DFT results

At the r2SCAN level, the Co-decorated Σ9 (114)[1-10] symmetric tilt grain boundary in fcc Rh (substitutional at Rh site, 0.82 solute atoms/nm²) shows a closest Co-Rh approach of 2.54 Å, a Bader charge on the cobalt solute of 0.47 e, an expansion normal to the boundary relative to the clean boundary of -0.02 Å and a magnetic moment of the Co solute of 2.16 Bohr magnetons.